compound, system, theory, remark, "change in ideal work of separation per segregant atom, Rice-Wang thermodynamic model, segregant at its most favourable site on either fracture surface (negative if embrittling) [eV]"
"monoclinic HfO2 (101) twin boundary, Zr on Hf site", "q = 0, 1 solute atom per 0.82 nm²", PBEsol, not checked against measurements, -0.05